Simulation summary

Calculations on an O atom (bonded to 1 In, 1 Ga and 1 Zn; to 1 In, 1 Ga and 2 Zn without the defect; 3.52 Å from the defect) at an O vacancy holding one H (charge -1; as H on metal; the missing O was bonded to 2 Ga and 1 Zn; nearest metals Ga at 1.6 Å, Zn at 1.6 Å, Ga at 1.9 Å, Zn at 3.6 Å and Ga at 3.8 Å) in amorphous InGaZnO4 with DFT-r2SCAN (remark: not checked against measurements; a learned potential made the glass; metals trap two of the electrons, and in HSE06 such forms are almost never as stable as charge +1; includes a lasting rearrangement of the glass; without the cell's charged background, about 0.2 eV higher per unit of positive charge; with the core hole its sign may differ) yield an initial-state O 1s core-level binding energy shift relative to the O average in the defect-free film of 0.07 eV and an initial-state O 1s core-level binding energy shift relative to the same atom in the defect-free structure of -0.13 eV.